compound; space group; theory; θ_D^el [K]
Ta2PtGe2; C2/m; r2SCAN; 246.7